DFT results

| Compound | Symmetry | Theory | Calculated band gap Eg [eV] |
|---|---|---|---|
| Na4TiTeSe3 | P21 | r2SCAN+rVV10 | 1.82 |
| PbZnTeO6 | P321 | HSE06 hybrid DFT | 1.47 |
| HgSbAs | R3m, #160 | r2SCAN+rVV10 | 0.00 |
| LaInAs2 | P3m1, #156 | HSE06 with spin-orbit coupling | 0.70 |